DFT results

With r²SCAN, we obtain for an O atom (bonded to 1 In, 2 Ga and 1 Zn at 1.88 to 2.30 Å) in amorphous In-Ga-Zn oxide (In:Ga:Zn = 2:2:1) (defect-free, quenched sample 6) (remark: such values missed their lab check; a learned potential made the glass) a quadrupole coupling C_Q of ¹⁷O of 4.63 MHz and a field-gradient asymmetry η of 0.61. With LAK on r2SCAN geometries, we obtain for an O atom (bonded to 1 In and 2 Ga at 1.80 to 2.24 Å) in amorphous InGaZnO4 (cooled at 270 K/ps) (defect-free, quenched sample 2) (remark: such values missed their lab check; a learned potential made the glass) a quadrupole coupling C_Q of ¹⁷O of 4.77 MHz. With LAK on r2SCAN geometries, we obtain for an O atom (bonded to 1 In, 1 Ga and 1 Zn; 2.76 Å from the defect) at an O vacancy holding one H (charge +1; as H on metal; the missing O was bonded to 3 Ga; nearest metals Ga at 1.8 Å, Ga at 2.0 Å, Ga at 2.1 Å, Ga at 2.8 Å and Ga at 3.4 Å) in amorphous In-Ga-Zn-O (In:Ga:Zn = 1:4:1) (remark: such values missed their lab check; a learned potential made the glass) a quadrupole coupling C_Q of ¹⁷O of 3.52 MHz. With LAK on r2SCAN geometries, we obtain for an O atom (bonded to 3 Ga; 2.86 Å from the defect) at an O vacancy holding one H (charge +1; as H on metal; the missing O was bonded to 3 Ga; nearest metals Ga at 1.8 Å, Ga at 1.8 Å, Ga at 2.2 Å, Ga at 3.5 Å and Ga at 3.9 Å) in a-InGaO (In:Ga = 1:5) (remark: such values missed their lab check; a learned potential made the glass) a quadrupole coupling C_Q of ¹⁷O of 4.63 MHz. With r2SCAN with semicore states, we obtain for an O atom (bonded to 3 Ga at 1.87 to 1.96 Å) in amorphous In-Ga-Zn-O (In:Ga:Zn = 1:2:1) (no defects, quench #1) (remark: such values missed their lab check; a learned potential made the glass) a quadrupole coupling C_Q of ¹⁷O of 4.34 MHz. With r2SCAN with semicore states, we obtain for an O atom (bonded to 2 In and 2 Zn at 1.97 to 2.16 Å) in a-InZnO (In:Zn = 1:1) (no defects, quench #3) (remark: such values missed their lab check; a learned potential made the glass) a quadrupole coupling C_Q of ¹⁷O of -3.26 MHz. Calculations on an O atom (bonded to 4 Zn; 3.26 Å from the defect) (the lower in coupling of 2 such) at an O vacancy holding one H (charge -1; as H on metal; the missing O was bonded to 1 In and 3 Zn; nearest metals Zn at 1.5 Å, Zn at 2.0 Å, Zn at 2.1 Å, In at 2.1 Å and In at 3.5 Å) in a-InZnO (In:Zn = 1:3) with HSE06 on r2SCAN geometries (remark: such values missed their lab check; a learned potential made the glass; it may ionize in a larger cell; metals trap two of the electrons, and in HSE06 such forms are almost never as stable as charge +1) yield a quadrupole coupling C_Q of ¹⁷O of -1.83 MHz. Calculations on an O atom (bonded to 2 In, 1 Ga and 1 Zn; 3.23 Å from the defect) at interstitial H (charge +1; as a hydroxyl; nearest metals Zn at 2.3 Å, In at 2.6 Å, In at 2.6 Å, Zn at 2.6 Å and In at 3.0 Å) in amorphous In-Ga-Zn-O (In:Ga:Zn = 4:2:3) with HSE06 on r2SCAN geometries (remark: such values missed their lab check; a learned potential made the glass; the structure isn't a minimum in HSE06; includes a lasting rearrangement of the glass) yield a quadrupole coupling C_Q of ¹⁷O of -3.84 MHz. With LAK on r2SCAN geometries, we obtain for an O atom (bonded to 2 Ga and 1 Zn; 3.79 Å from the defect) at interstitial H (charge +1; as a hydroxyl; nearest metals Zn at 2.3 Å, Ga at 2.4 Å, Zn at 2.6 Å, Zn at 2.8 Å and Ga at 3.1 Å) in a-GaZnO (Ga:Zn = 2:1) (remark: such values missed their lab check; a learned potential made the glass) a quadrupole coupling C_Q of ¹⁷O of 3.79 MHz. With r²SCAN, we obtain for an O atom (bonded to 2 In and 1 Zn; 3.22 Å from the defect) at an O vacancy (charge +2; the missing O was bonded to 3 In; nearest metals In at 2.3 Å, In at 2.5 Å, In at 3.0 Å, In at 3.2 Å and In at 3.5 Å) in amorphous In-Ga-Zn oxide (In:Ga:Zn = 10:1:1) (remark: such values missed their lab check; a learned potential made the glass) a quadrupole coupling C_Q of ¹⁷O of 4.42 MHz and a field-gradient asymmetry η of 0.56. With HSE06 on r2SCAN geometries, we obtain for an O atom (bonded to 1 In and 2 Ga at 1.85 to 2.18 Å) in a-InGaO (In:Ga = 1:2) (no defects, quench #1) (remark: such values missed their lab check; a learned potential made the glass) a quadrupole coupling C_Q of ¹⁷O of 5.19 MHz. With r²SCAN, we obtain for an O atom (bonded to 2 Ga; 1.70 Å from the defect) at interstitial H (charge -1; as a hydroxyl; nearest metals Ga at 2.3 Å, Zn at 2.6 Å, Ga at 2.7 Å, Zn at 2.9 Å and Zn at 3.3 Å) in amorphous In-Ga-Zn-O (In:Ga:Zn = 1:3:2) (remark: such values missed their lab check; a learned potential made the glass; metals trap two of the electrons, and in HSE06 such forms are almost never as stable as charge +1) a quadrupole coupling C_Q of ¹⁷O of 4.19 MHz and a field-gradient asymmetry η of 0.89. With LAK on r2SCAN geometries, we obtain for an O atom (bonded to 3 In; to 4 In without the defect; 3.50 Å from the defect) at an O vacancy (charge +2; the missing O was bonded to 2 In and 1 Ga; nearest metals In at 2.4 Å, In at 2.5 Å, Ga at 3.0 Å, In at 3.2 Å and Ga at 3.4 Å) in amorphous In-Ga oxide (In:Ga = 3:1) (remark: such values missed their lab check; a learned potential made the glass) a quadrupole coupling C_Q of ¹⁷O of 2.54 MHz. Calculations on an O atom (bonded to 1 In and 2 Zn; 2.99 Å from the defect) at an O vacancy holding two H (charge 0; as two H on metals; the missing O was bonded to 1 Ga and 3 Zn; nearest metals Zn at 2.0 Å, Zn at 2.1 Å, Ga at 2.6 Å, Zn at 2.8 Å and Zn at 3.3 Å) in amorphous In-Ga-Zn-O (In:Ga:Zn = 1:3:6) with HSE06 on r2SCAN geometries (remark: such values missed their lab check; a learned potential made the glass) yield a quadrupole coupling C_Q of ¹⁷O of 5.54 MHz. Calculations on an O atom (bonded to 2 In and 2 Ga at 1.91 to 2.29 Å) in a-InGaO (In:Ga = 1:1) (no defects, quench #1) with r2SCAN with semicore states (remark: such values missed their lab check; a learned potential made the glass) yield a quadrupole coupling C_Q of ¹⁷O of -2.71 MHz. Calculations on an O atom (bonded to 3 In and 1 Ga; 3.58 Å from the defect) at an O vacancy (charge 0; the missing O was bonded to 3 In; nearest metals In at 1.9 Å, In at 1.9 Å, In at 2.0 Å, Ga at 3.5 Å and In at 3.8 Å) in amorphous In-Ga-Zn-O (In:Ga:Zn = 3:1:1) with r²SCAN (remark: such values missed their lab check; a learned potential made the glass) yield a quadrupole coupling C_Q of ¹⁷O of 2.52 MHz and a field-gradient asymmetry η of 0.61. With HSE06 on r2SCAN geometries, we obtain for an O atom (bonded to 3 In and 1 Zn at 1.94 to 2.23 Å) in amorphous In-Ga-Zn-O (In:Ga:Zn = 5:1:3) (no defects, quench #4) (remark: such values missed their lab check; a learned potential made the glass) a quadrupole coupling C_Q of ¹⁷O of -2.12 MHz. With r2SCAN with semicore states, we obtain for an O atom (bonded to 4 In at 2.13 to 2.33 Å) in amorphous In-Ga-Zn-O (In:Ga:Zn = 4:1:1) (no defects, quench #4) (remark: such values missed their lab check; a learned potential made the glass) a quadrupole coupling C_Q of ¹⁷O of 2.10 MHz. Calculations on an O atom (bonded to 3 In; 2.32 Å from the defect) at an O vacancy (charge +2; the missing O was bonded to 4 In; nearest metals In at 2.1 Å, In at 2.2 Å, In at 2.4 Å, In at 2.8 Å and In at 3.6 Å) in amorphous In-Zn oxide (In:Zn = 5:1) with r²SCAN (remark: such values missed their lab check; a learned potential made the glass) yield a quadrupole coupling C_Q of ¹⁷O of 5.79 MHz and a field-gradient asymmetry η of 0.33. With HSE06 on r2SCAN geometries, we obtain for an O atom (bonded to 2 Ga and 1 Zn; 3.44 Å from the defect) at interstitial H (charge +1; as a hydroxyl; nearest metals Zn at 2.3 Å, Zn at 2.3 Å, In at 2.6 Å, Ga at 2.8 Å and In at 3.0 Å) in amorphous In-Ga-Zn-O (In:Ga:Zn = 2:1:1) (remark: such values missed their lab check; a learned potential made the glass) a quadrupole coupling C_Q of ¹⁷O of 4.20 MHz. Calculations on an O atom (bonded to 2 Ga and 1 Zn at 1.84 to 2.07 Å) in a-GaZnO (Ga:Zn = 5:1) (no defects, quench #2) with r2SCAN with semicore states (remark: such values missed their lab check; a learned potential made the glass) yield a quadrupole coupling C_Q of ¹⁷O of 5.30 MHz. With HSE06 on r2SCAN geometries, we obtain for an O atom (bonded to 2 In and 2 Zn; 3.14 Å from the defect) at an O vacancy (charge 0; the missing O was bonded to 1 In and 3 Zn; nearest metals In at 1.5 Å, Zn at 1.8 Å, Zn at 1.9 Å, Zn at 2.6 Å and Zn at 3.0 Å) in amorphous In-Ga-Zn-O (In:Ga:Zn = 5:1:6) (remark: such values missed their lab check; a learned potential made the glass) a quadrupole coupling C_Q of ¹⁷O of 2.52 MHz. Calculations on an O atom (bonded to 3 In and 1 Zn; 2.47 Å from the defect) at interstitial H (charge -1; as a hydroxyl; nearest metals Zn at 2.2 Å, In at 2.5 Å, In at 2.7 Å, Ga at 3.3 Å and Ga at 3.3 Å) in amorphous In-Ga-Zn oxide (In:Ga:Zn = 3:1:2) with r²SCAN (remark: such values missed their lab check; a learned potential made the glass; the structure isn't a minimum in HSE06; it may ionize in a larger cell; metals trap two of the electrons, and in HSE06 such forms are almost never as stable as charge +1; includes a lasting rearrangement of the glass) yield a quadrupole coupling C_Q of ¹⁷O of 2.00 MHz and a field-gradient asymmetry η of 0.72. Calculations on an O atom (bonded to 1 In and 3 Zn; 2.88 Å from the defect) at an O vacancy holding two H (charge 0; as two H on metals; the missing O was bonded to 1 In and 3 Zn; nearest metals Zn at 2.0 Å, Zn at 2.1 Å, In at 2.4 Å, Zn at 2.6 Å and Zn at 2.6 Å) in a-InZnO (In:Zn = 1:5) with LAK on r2SCAN geometries (remark: such values missed their lab check; a learned potential made the glass) yield a quadrupole coupling C_Q of ¹⁷O of -3.44 MHz.